First-principles data

| Compound | Symmetry | Case | Functional | Remark | γ_surf [J m-2] |
|---|---|---|---|---|---|
| Sr2GaTaO6 (strontium gallium tantalate) | I4/m | (121) surface | r2SCAN meta-GGA | may be polar | 1.89 |
| BaSrMgWO6 | F-43m | (210) surface | r2SCAN meta-GGA | - | 1.27 |
| CdBeTe2(010) surface | Pna21 | - | r2SCAN+rVV10 | - | 0.41 |
| K3GdBr6 | P21/c | (010) surface | r2SCAN meta-GGA | - | 0.18 |
| La2CdSe4(211) surface | I-42d | - | r2SCAN+rVV10 | - | 0.65 |
| Rb4La4Ta7ReO28(001) surface | Cm | - | r2SCAN meta-GGA | - | 0.26 |
| K2BiPaO6(100) surface | Fm-3m | - | r2SCAN meta-GGA | - | 1.02 |
| CsCuHfSe3(010) surface | Cmcm | - | r2SCAN meta-GGA | - | 0.26 |